Simulation summary

Within BEEF-vdW, Al2Au2NbV in C2/m is found to have an average volume per atom of 16.5 Å³ per atom.